First-principles data

Formula & Symmetry & System & Theory & Remark & Result \\
\hline
chalcopyrite As2BeSi & - & - & DD-RSH-CAM with spin-orbit coupling & - & calculated band-gap energy 1.57 eV \\
orthorhombic Cs3Li2MgPSSe & No. 31 & - & rev-vdW-DF2 & - & net magnetization 0.00 μB/atom \\
Cd2Zn2Te3Se & C2 & - & HSE06+D3 & - & net magnetization 0.00 μB/atom \\
tetragonal Ge4K2Pt3 & No. 139 & - & r²SCAN+rVV10 & - & net magnetization 0.00 μB/atom \\
orthorhombic Ge11O32Si5 & No. 65 & - & r²SCAN, without spin-orbit coupling, over all directions & - & conduction-band effective mass 0.35 mₑ \\
trigonal BaIr2O6 & No. 162 & (10-12) surface & r2SCAN & - & surface energy per unit area 0.85 J m⁻² \\
tetragonal AlO32Ti15 & No. 115 & - & r²SCAN+U & the magnetic order is undecided & net magnetization 0.02 μB/atom \\
monoclinic Ag2CdSSe3Si & No. 8 & (0 0 1) surface & r²SCAN+rVV10 & - & depth of the conduction band minimum below the vacuum level in semilocal DFT 4.10 eV; ionisation energy I at the semilocal level 5.07 eV \\
rhombohedral GdHg24Mg7PTe31 & No. 160 & - & HSE06 & - & calculated band-gap energy 0.84 eV \\
orthorhombic B3NbO7 & No. 35 & - & HSE06 & - & calculated lowest direct bandgap 4.34 eV; calculated band gap including spin-orbit coupling 4.26 eV \\
epsilon-NTa & No. 189 & - & r2SCAN & - & net magnetization 0.00 μB/atom \\
SrCa2B12O21 & Pmn21 & - & r2SCAN & - & ε_elec from r2SCAN 3.03 \\
SnGe2O6 & C2/c & - & r2SCAN & - & D_calc 5.00 g cm⁻³; E_coh per atom 4.88 eV atom⁻¹ \\
trigonal Ag5Br6Li & No. 156 & spin-unpolarized & r²SCAN+D4 & - & D_calc 5.20 g cm⁻³ \\
rhombohedral HfMnO3 & No. 148 & - & r²SCAN+U+rVV10 & - & net magnetization 0.00 μB/atom \\
orthorhombic PdSbZr & No. 62 & (0 1 3) surface & r2SCAN & - & surface energy per unit area 1.23 J m⁻² \\